Computed values

Within r2SCAN meta-GGA, a neutral N interstitial in Ti4P3 [I-43d] (28-atom cell) is found to have a density of states within about 0.4 eV of the Fermi energy of 0.611 states/eV per atom.
ordered HgSe$_{0.75}$S$_{0.25}$ [Pm] was studied in rev-vdW-DF2, where its volume equals 26.7 Å3/atom.